Computed values

When the (30-31)/[1-210] STGB of close-packed hexagonal Ru (uniaxial tensile strain along the GB normal, no Poisson contraction, 0 K, 60-site bicrystal, narrowest width 2.7 Å, GB separation 12 Å, cutoff energy 450 eV) is calculated with r2SCAN (remark: not checked against measurements; a lower structure of the boundary may exist; the cell's two boundaries interact; usually a few % past an instability), the maximum normal stress in a first-principles tensile test is 30.6 GPa.
We ran r²SCAN+rVV10 on the band of the O-H stretch of weakly hydrogen-bonded OH bonded to Ga and In (one mode per cell) at the reacting site before the step O-Si(SiCl3)Cl2* + H2O → O-Si(SiCl3)Cl(OH)* + HCl (earlier: Si2Cl6 binds at O-H and loses Cl as HCl; SiCl3 = trichlorosilyl) on amorphous InGaZnO4 with 6.9 OH per nm² (1.2 nm² cell) (remark: not checked against measurements; one small patch, and a learned potential made the glass) and found that its IR intensity per cell with the field normal to the surface is 53 km/mol.